The band of the bend of OH bonded to Ru and Si (mixed with the bend of OH bonded to Si; one mode per cell) at the reacting site before the step O-H* + O-Ru(EtCp)* → (O)2Ru* + EtCpH (earlier: Ru(EtCp)(dmpd) binds at O-H and loses dmpd as Hdmpd; dmpd = 2,4-dimethylpentadienyl) on amorphous SiO2 with 4.1 OH per nm² (1.5 nm² cell) was studied in PBEsol (remark: such values missed their lab check in r2SCAN+rVV10; one small patch, and a learned potential made the glass), where its harmonic wavenumber equals 1088 cm-1.

Within ωB97M-V//ωB97X-D3(BJ), gaseous TeMePh (name: methyl(phenyl)tellurium) is found to have an energy of the relaxed cation relative to the cation at the neutral geometry of -0.04 eV.

Within harmonic transition-state theory on optB88-vdW//rev-vdW-DF2, the reaction Rh(EtCp)(cod)* + O* → Rh(cyclo[CCH2CH2CHCHCH2CH2CH])(EtCp)* + OH* on Rh(100) (cod: 1,5-cyclooctadiene) (remark: the same calculation in rev-vdW-DF2 missed its lab check on barriers; an adsorbed state has a lower form, perhaps behind a barrier) is found to have a log10 of the forward rate constant in s⁻¹ at 200 °C, per site at unit coverages of 2.1, a log10 of the forward rate constant in s⁻¹ at 300 °C, per site at unit coverages of 3.9 and a log10 of the forward rate constant in s⁻¹ at 400 °C, per site at unit coverages of 5.2.

Within harmonic transition-state theory on optB88-vdW//rev-vdW-DF2, the reaction Ru(PhEt)(chd)* → Ru(cyclo[C(CHCH3)CHCHCHCHCH])(chd)* + H* on Ru(0001) precovered with 7.5 CO per nm² (1.59 nm² cell, PhEt: ethylbenzene, chd: 1,3-cyclohexadiene) (remark: the same calculation in rev-vdW-DF2 missed its lab check on clean surfaces' barriers; the barrier may be too high, as the path starts above the reactants' lowest state; any barrier to entering the layer is left out; may be too fast, as any rise to the separated fragments isn't counted) is found to have a common logarithm of the reaction probability per surface collision from the gas phase at 300 °C, layer blocking not included of 0.0.

Within r²SCAN, substitutional sulfur on the arsenic site adjacent to substitutional beryllium on the gallium site in ZB GaAs (trigonal C_3v center, charge q = 0) is found to have a Be–S bond length at the defect (64-site supercell, single k-point) of 2.297 Å and a net integrated spin magnetization of 0 Bohr magnetons.

An In atom (bonded to 5 O; 3.31 Å from the defect) at an O vacancy with one H 2.5 Å away (charge -1; as H on metal; the missing O was bonded to 1 In and 2 Zn; the metals nearest to the vacant site are Zn at 1.2 Å, In at 1.9 Å, Zn at 2.8 Å, Ga at 3.1 Å and Ga at 3.4 Å) in low-density a-InGaZnO4 (ρ = 5.24 g/cm³) was studied in r²SCAN (remark: not checked against measurements; a learned potential made the glass; metals trap two of the electrons, and in HSE06 such forms are almost never as stable as charge +1; without the cell's charged background, about 0.2 eV higher per unit of positive charge; with the core hole its sign may differ), where its initial-state In 1s core-level binding energy shift relative to the In average in the defect-free film equals -0.09 eV and its In 1s binding energy shift without final-state effects, relative to the same atom in the absence of the defect equals -0.12 eV.

aqueous OH⁻ attack on the Si-H bond in SiH(CH3)2-H as a cluster model of hydrogen-rich SiC or SiCO (3 additional explicit water molecules, 1 M etchant, associative mechanism) was studied in ωB97M-V/C-PCM//B3LYP-D4 (remark: this method missed its lab check), where its Gibbs free energy of the reactant complex relative to the separated reactants at 25 °C equals 37.4 kJ/mol, its activation free energy from the separated reactants to the first transition state (Si–O bond formation) at 25 °C equals 65.9 kJ/mol, its Gibbs free energy of the first intermediate (adduct) relative to the separated reactants at 25 °C equals 58.4 kJ/mol, its ΔG‡(TS2) with respect to the separated reactants for Si–H bond scission at 25 °C equals 76.6 kJ/mol, its second-intermediate free energy referenced to the free reactants (bond broken, entering group bonded to the centre, 25 °C) equals 30.0 kJ/mol and its free energy of the product complex with respect to the isolated reactants at 25 °C equals -68.3 kJ/mol.

Within HSE06 on r2SCAN geometries, the 36 Ga atoms in amorphous ternary oxide containing gallium and zinc in a mole ratio of 1 to 1 (sample 5, generated by quenching, no defect introduced) (remark: such values missed their lab check; a learned potential made the glass) is found to have an average magnitude of the ⁷¹Ga quadrupole coupling constant C_Q over all Ga atoms of 16.6 MHz, an average magnitude of C_Q(⁷¹Ga) for the 32 Ga atoms bonded to 4 O of 16.7 MHz and an average magnitude of C_Q(⁷¹Ga) for the 4 Ga atoms bonded to 5 O of 16.0 MHz.

Within B3LYP-D4/C-PCM, the second intermediate in the aqueous oxidation of the Si-Si bond of SiHF2-SiH3 (a cluster model of silicon) by H2O2 with F⁻ (3 further explicit waters, etchant at 1 mol/L, its parts already together, multistep oxidation; at this point: adduct) is found to have a Si–Si distance to the leaving group of 2.365 Å, a silicon–oxygen distance in the new bond of 1.799 Å and an angle between the newly bound group and the leaving group at the reaction center of 86 degrees.

Within r2SCAN on HSE06 geometries, substitutional gallium on the silicon site adjacent to substitutional gallium on the silicon site in zinc blende Si0.5Ge0.5 (space group F-43m) (an ordered alloy, charge -1, spin 1/2, about C2v symmetry, nucleus: Si with 4 Ge at 2.39 to 2.41 Å, 4.58 Å from the atom with the most spin, mean of 4 alike) (remark: the cell is far too small for this state; the isotropic part lacks core polarization) is found to have a ²⁹Si isotropic hf coupling (Axx + Ayy + Azz)/3 of 1.57 MHz and a ²⁹Si anisotropic HFCC A_aniso (A∥ = A_iso + 2A_aniso) of -0.85 MHz.

Within r²SCAN, chlorine at the Σ11 (113)[1-10] symmetric tilt boundary of body-centered cubic W (most stable solute configuration, Γ = 1/1.00 atoms/nm²) is found to have a distance from the Cl solute to the nearest W atom of 2.34 Å, a Bader charge of the chlorine solute of -0.93 e and a V_Vor(Cl solute) of 15.2 Å^3.

Within RPBE on rescaled rev-vdW-DF2 geometries, subsurface interstitial F in stepped Ir(211) (7 F adatoms per cell (9.6 nm⁻²), the most weakly bound one moved to its preferred site between 2.15 and 4.3 Å deep while the rest remain adsorbed) (remark: the same calculation in rev-vdW-DF2 missed its lab check on pure metals) is found to have an energy with respect to surface-adsorbed F of 5.95 eV.

Within r²SCAN, an O atom (bonded to 3 In; to 4 In and 1 Zn without the defect; 1.53 Å from the defect) at interstitial H (charge -1; as a hydroxyl; nearest metals Zn at 2.2 Å, In at 2.4 Å, In at 2.5 Å, In at 2.7 Å and In at 3.1 Å) in amorphous ternary oxide containing indium and zinc in a mole ratio of 5 to 1 (remark: such values missed their lab check; a learned potential made the glass; the structure isn't a minimum in HSE06; it may ionize in a larger cell; metals trap two of the electrons, and in HSE06 such forms are almost never as stable as charge +1; includes a lasting rearrangement of the glass) is found to have a ¹⁷O C_Q of -1.38 MHz and an EFG asymmetry parameter η of 0.42.

an isolated S atom adsorbed on the basal plane of single-layer 1T-HfS2 was studied in r2SCAN+rVV10, where its shortest adatom–S bond length at the global-minimum site equals 2.08 Å, its perpendicular height over the clean surface's highest atom, in the most favorable site equals 0.65 Å, its Bader charge at the preferred adsorption site equals -0.55 e and its abs(μ_spin) on the adatom (Hirshfeld, lowest site) equals 0.00 Bohr magnetons.

Within rev-vdW-DF2//r2SCAN+rVV10, the reaction 1/2 O2(g) → O(surface) on H-capped Ge(111) (H:Ge = 1:1 in the top layer) carrying 7.2 adsorbed O per nm² (periodic surface cell, 1.25 nm² in area) (remark: r2SCAN+rVV10 missed its lab check on metals) is found to have an average ΔE of reaction over the coverage range from zero to the present coverage of -2.54 eV and an avg. reaction energy, initial coverage 2.4 nm⁻², final coverage as stated of -2.54 eV.

Within PBEsol (partly with r2SCAN force constants) + T-matrix and Boltzmann transport, Ni on Ga's site in α-Ga2O3 (space group R-3c) (charge -1, 2 unpaired electrons, no free-carrier scattering, averaged over directions) (remark: the same calculation in r2SCAN missed its lab check on dopants that give free carriers; the defect's scattering is probably a little low; leaves out scattering by the defect's spin or reorientation) is found to have a critical defect concentration for a 10% drop in κL at 300 K of 6.5e+20 cm^-3.

Within optB86b-vdW on r2SCAN geometries, vacancy-mediated migration of potassium in N1 Ta2 (space group P-31m) (substituting for Ta, as a complex with a vacant Ta site) (remark: not checked against measurements; activation energies built on it missed their lab check) is found to have a migration energy in the (001) plane of 4.95 eV, an upper bound on the migration barrier for three-dimensional diffusion of 5.20 eV and a highest transition-state energy among the impurity hops, referenced to the ground-state impurity–vacancy complex of 4.36 eV.

A free-standing 0.7 nm thick (110) film of Nb (space group Im-3m) (3 atomic planes, ordered array of 6.4 O adatoms per nm² on the upper surface, at 300 K, current flow in the [1-1-1] direction) was studied in r²SCAN (remark: not checked against measurements), where its ballistic conductance per unit width for a Fermi level shift of -0.2 eV equals 8.25 G₀/nm, its ballistic conductance per unit width for a Fermi level shift of -0.1 eV equals 8.49 G₀/nm, its ballistic conductance per unit width for a Fermi level shift of +0.1 eV equals 7.98 G₀/nm and its ballistic conductance per unit width for a Fermi level shift of +0.2 eV equals 8.18 G₀/nm.

A Ga atom (bonded to 5 O; 3.51 Å from the defect) at interstitial H (charge -1; as H on metal; nearest metals In at 1.8 Å, In at 1.9 Å, Zn at 2.7 Å, Zn at 3.0 Å and In at 3.2 Å) in amorphous phase of In-Ga-Zn-O with 2:1:1 cation stoichiometry was studied in r²SCAN (remark: not checked against measurements; a learned potential made the glass; usually not the lowest form at this charge; without the cell's charged background, about 0.2 eV higher per unit of positive charge; with the core hole its sign may differ), where its initial-state Ga 1s core-level binding energy shift relative to the Ga average in the defect-free film equals -0.36 eV and its Ga 1s binding energy shift without final-state effects, relative to the same atom in the absence of the defect equals -0.06 eV.

oxygen vacancy with incorporated fluorine near the interface between amorphous La2O3 and the amorphous SiO2 beneath it (0.3 angstroms inside the SiO2 (amorphous) from interface 1) was studied in HSE06 (remark: one site in one model), where its net spin polarization N↑ − N↓ in charge state +1 equals 0.00 Bohr magnetons, its nearest-neighbour distance of the F atom (F–Si), q = +1 equals 1.649 Å and its Q(F) from IAO analysis, charge state +1 equals -0.48 e.

heavily germanium-doped BAs (F-43m, 1.1×10²¹ dopant atoms/cm³ on 3.12% of the boron sites) (ordered neutral dopants, r2SCAN lattice parameters of the pristine host, site symmetry -43m) was studied in r²SCAN (remark: not checked against measurements), where its mean nearest-neighbour distance of germanium equals 2.315 Å, its off-centre displacement of germanium equals 0.00 Å and its mean nearest-neighbour distance at the substitution site in the pristine host equals 2.072 Å.

aqueous [TaO(H2SiO4)(OH)3(H2O)]²⁻ (octahedral, singlet, ligand bound by 1 O, protonated at O ×2; ligand, in any protonation state: silicate) was studied in ωB97M-V/SMD//B3LYP-D4 with 12 explicit outer waters, where its total IAO charge on the outer water molecules equals -0.50 e.

the reaction Ni(iPr-amd)2* → Ni(iPr-amd)* + iPr-amd* on Ni/Si-terminated NiSi(111) precovered with 1.3 N(CH3)2 per nm² (1.54 nm² cell, iPr-amd: N,N'-diisopropylacetamidinate) was studied in harmonic transition-state theory on r2SCAN+rVV10//rev-vdW-DF2 (remark: the same calculation in rev-vdW-DF2 missed its lab check on clean surfaces' barriers; the surface itself rearranges; the layer rearranges into a higher form than its reference, and a lower one may exist; DFT didn't follow the whole path; may be too fast, as any rise to the separated fragments isn't counted), where its common logarithm of the reaction probability per surface collision from the gas phase at 300 °C, layer blocking not included equals 0.0.

An oxygen monovacancy adjacent to substitutional carbon on the oxygen site in alpha-Al2O3 (space group R-3c) (total magnetic moment 1 μB for q = -1 and 0 μB for q = -2, metastable configuration at q = -2) was studied in HSE06 (remark: such values missed their lab check), where its emission linewidth at 0 K for electron capture by the -1 charge state equals 0.69 eV and its spectral width of the emission at T = 0 K (h⁺ capture, initial q = -2) equals 0.59 eV.